First-principles data

Within r2SCAN, orthorhombic NaPdUSe₃ in No. 63 is found to have a band center ε_4p − E_VBM of occupied Se states of -2.99 eV.

Within r2SCAN, Cs2Gd4Cu4S9 in C2/m is found to have a band center ε_3d − E_VBM of occupied Cu states of -1.85 eV, an electron occupation of the 3p subshell per sulfur atom of 4.9 and a band center ε_3p − E_VBM of occupied S states of -3.13 eV.

Within r2SCAN+rVV10, orthorhombic Sb₂SeS₂ in No. 62 is found to have a band center ε_3p − E_VBM of occupied S states of -3.24 eV.

GaAs was studied in r2SCAN, where its band center ε_4p − E_VBM of occupied As states equals -3.07 eV.